Simulation summary

We ran r2SCAN on the Fe$_\text{Hf}$ defect in monoclinic HfO$_{2}$ (P2$_{1}$/c) (net magnetization 4 μB (q = 0), 5 μB (q = -1)) (remark: the spin is unsure; such values missed their lab check) and found that its effective phonon frequency ħΩ for charge state 0 in the 0/-1 configuration coordinate diagram is 31 meV, its E(q = -1, R$_{eq}$ of q = 0) − E(q = -1, R$_{eq}$ of q = -1) is 1.11 eV, its S (q = -1, from the q = 0 geometry) is 31, its effective phonon frequency ħΩ for charge state -1 in the 0/-1 configuration coordinate diagram is 31 meV and its luminescence band width at 0 K for capture of an electron by the defect with charge 0 is 0.56 eV.
We ran ωB97X-D3(BJ) on gaseous PdO (name: palladium monoxide) and found that its Pd–O interatomic distance is 1.850 Å.
When an isolated pair of neutral Nb and Te atoms (lowest electronic state found, relative to the separate atoms) is calculated with scalar-relativistic MP2 (remark: not checked against measurements), the two-body interaction energy at 2.4 Å separation is -3.954 eV.
When the Ge$_\text{Ga}$-V$_\text{Ga}$ complex in GaN (charge 0, spin 1, about C1 symmetry, nucleus: N with 3 Ga at 1.92 to 1.93 Å, 3.6 Å from the atom with the most spin) is calculated with HSE06, the isotropic hyperfine parameter A$_{iso}$ of ¹⁴N is 18.6 MHz, the axial part b of the ¹⁴N hyperfine interaction (A∥ = a$_{iso}$ + 2b) is 19.1 MHz, the ¹⁴N nuclear quadrupole coupling constant is 4.07 MHz, the EFG asymmetry parameter η is 0.03, the spin density integrated over the atom's Voronoi cell is 0.835 electrons and the site-projected net spin of s character (PAW sphere) is 0.024 electrons.
We ran PBEsol on perovskite SrTiO$_{3}$ with 1 Ti replaced by Hf in a supercell of 4 formula units ((111) film clamped to the lattice of SrRuO3, space group P1, pseudocubic axes a ≤ b ≤ c) (remark: not checked against measurements; for one orientation of the dopants; omits the quantum motion that keeps real SrTiO3 non-polar; includes local shifts around the defects) and found that its mean polar off-centring of titanium along the a axis is 0.030 Å, its mean Ti polar displacement along the b axis is 0.030 Å and its avg. Ti polar shift ∥ c is 0.072 Å.
We ran ωB97M-V//ωB97X-D3(BJ) on the gas-phase dissociation Mg(OH)(OtBu)⁻ → Mg(OH) + OtBu⁻ (remark: not checked against measurements) and found that its ΔE of dissociation at 0 K is 2.68 eV.
When one fluorine atom per cell adsorbed on CsCl-type OsAl(110) (102 Å² surface supercell) is calculated with LAK + Boltzmann transport (remark: the same calculation in r2SCAN missed its lab check on pure metals; the bare face reconstructs in this cell), the diffusivity of surface scattering, 1 - p (0 if perfectly specular) is 0.750, the current-direction-averaged slope of film resistivity versus inverse thickness per surface, thick-film limit is 8.30 μΩ cm nm, the Δρ·d per surface, thick-film limit, I ∥ [001] is 4.69 μΩ cm nm, the Δρ·d per surface, thick-film limit, I ∥ [1$\bar{1}$0] is 11.93 μΩ cm nm, the non-specular (diffuse) scattering cross section per defect is 19.7 Å² and the rise in ρd above the clean-surface value, normalised to one defect per nm² is 2.19 μΩ cm nm.
We ran r²SCAN-D4//ωB97X-D3(BJ) on the gas-phase dissociation FeCp(SiH3)(CO)2 → Fe(SiH3)(CO)2 + Cp (remark: not checked against measurements; the double hybrid and the other functionals disagree; a ground state's spin is unsure) and found that its BDE at 0 K is 4.33 eV.